First-principles data

- c-silicon, Sb–C complex (Sb_Si–C_i), charge +2, spin 1/2, about Cs symmetry, nucleus: Si with 1 C at 1.82 Å, 2 Si at 2.33 Å and 1 Sb at 2.68 Å, 1.82 Å from the atom with the most spin: r²SCAN on HSE06 geometries (remark: the isotropic part lacks core polarization) isotropic ²⁹Si hyperfine coupling a 32.6 MHz, axial ²⁹Si hyperfine coupling b (A∥ = a + 2b) -0.47 MHz
- alpha-quartz silica, interstitial Cu (Cu_i), charge 0, spin 1/2, about C2 symmetry, nucleus: Si with 4 O at 1.64 to 1.71 Å and 1 Cu at 2.33 Å, 2.33 Å from the atom with the most spin: PBEsol on HSE06 geometries (remark: this charge is never the stable one; the isotropic part lacks core polarization) isotropic ²⁹Si hyperfine coupling a -186 MHz, axial ²⁹Si hyperfine coupling b (A∥ = a + 2b) -13.3 MHz
- β-silicon carbide, C self-interstitial (C_i), 3C polytype, charge +1, spin 1/2, about D2 symmetry, nucleus: Si with 4 C at 1.87 to 1.90 Å, 3.08 Å from the atom with the most spin, mean of 4 alike: HSE (remark: the isotropic part lacks core polarization) isotropic ²⁹Si hyperfine coupling a -3.63 MHz, axial ²⁹Si hyperfine coupling b (A∥ = a + 2b) -0.40 MHz
- β-silicon nitride, substitutional Fe on the Si site (Fe_Si), charge 0, spin 2, about Cs symmetry, nucleus: Si with 4 N at 1.73 Å, 3.05 Å from the atom with the most spin: PBEsol on HSE06 geometries (remark: the ground state is unsure; the isotropic part lacks core polarization) isotropic ²⁹Si hyperfine coupling a -3.38 MHz, axial ²⁹Si hyperfine coupling b (A∥ = a + 2b) -0.59 MHz
- zinc-blende SiGe in F-43m, Si self-interstitial (Si_i), an ordered alloy, charge -1, spin 1/2, about C1 symmetry, nucleus: Si with 4 Si at 2.35 to 2.46 Å and 1 Ge at 2.53 Å, part of the defect, 2.53 Å from the atom with the most spin: HSE (remark: the state is in doubt; probably depends on the cell's size; the isotropic part lacks core polarization) isotropic ²⁹Si hyperfine coupling a 27.2 MHz, axial ²⁹Si hyperfine coupling b (A∥ = a + 2b) 0.73 MHz